Within r2SCAN-D4//ωB97X-D3(BJ), gaseous Ir(C2H4) (name: (ethylene)iridium) (remark: not checked against measurements) is found to have a vertical ionization energy of 7.55 eV, an adiabatic ionization energy of 7.56 eV and a vertical electron affinity of 0.69 eV.
A C atom (bonded to 3 H and C; one of 3 alike) of intact adsorbed GaEt3 on Si(100)-2×1 surface saturated with H–Si–Si–OH dimers, all oriented the same way within a row (surface coverage 0.85 nm⁻²) was studied in r2SCAN+rVV10, where its bond length C-H equals 1.09 Å, its bond length C-C equals 1.53 Å and its height above the adsorbate-free surface's top heavy atom equals 2.4 Å.
Within optB88-vdW//rev-vdW-DF2, loss of one Cl atom from adsorbed SiBrCl to the surface, forming SiBr* and Cl*, on Si-terminated WSi2(112) in the tetragonal phase (remark: the same calculation in rev-vdW-DF2 missed its lab check) is found to have an activation barrier from the adsorbed reactant of 0.32 eV.
The gallium–indium complex (Ga_i–In_Ga) in β-gallium(III) oxide (charge +1, on the Ga site with 6 O at 1.94 to 2.07 Å, atom: Ga with 4 O at 1.86 to 2.13 Å and 1 Ga at 2.26 Å, part of the defect) was studied in PBEsol ΔSCF on r2SCAN geometries (remark: such values missed their lab check, which had only other elements), where its core-level Ga 2p binding-energy shift (relative to the mean over Ga's sites in the perfect crystal) equals -0.20 eV.